Simulation summary

According to PET-OMat-S (machine-learned potential), SeSn$_{2}$Te (P4/mmm, tetragonal) (lattice parameters set to Ge$_{2}$SeTe values) (remark: without LO-TO splitting) has a highest phonon wavenumber at q = 0 (without LO–TO splitting) of 161 cm⁻¹.
According to PBEsol, C$_{3}$H$_{12}$InN (R3m, rhombohedral) has a calculated energy band gap of 4.38 eV.
According to r²SCAN, Pd$_{3}$SSe$_{4}$Zr (P3m1, trigonal) has a DOS near E$_{F}$ (about ±0.2 eV) of 0.578 states/eV per atom.
At the TM level, KPrS$_{2}$ (R$\bar{3}$m, rhombohedral) shows a spin polarization ratio near the Fermi energy of 100 % and a maximum site-projected spin moment of 1.929 μB.
According to r²SCAN, Cu2B2S3Se (P1) has an electron effective mass of 0.43 m_e.
At the PBEsol+SOC level, LuO$_{6}$SbZr (P312, trigonal) shows an electron effective mass of 0.45 m_e.
According to AK13, Ag$_{2}$Al$_{2}$S$_{3}$Se (C2, monoclinic) has a directional harmonic mean hole mass ⟨1/m$_{h}$*⟩⁻¹ of 1.310 m_e.
According to MACE-MPA-0 (machine-learned potential), AlLa$_{3}$Mg$_{2}$O$_{8}$ (Amm2, orthorhombic) has a formation energy per atom of -2.95 eV atom⁻¹.